Crystal; Theory; Remark; Breaking Rh-C bond distance at the TS [Å]; q_ads(TS), net Bader charge [e]; Zero-point vibrational energy correction to the forward reaction barrier [eV]
reaction RhCp(CO)* → Rh(CO)* + (Cp)* on Rh(211); rev-vdW-DF2; the saddle has no imaginary mode on a rigid slab; 2.30; -0.36; -0.09